Computed values

Within r²SCAN, Ce4TiO4Se4 (space group C2/m) is found to have a magnetic moment per atom of 0.3 μB/atom.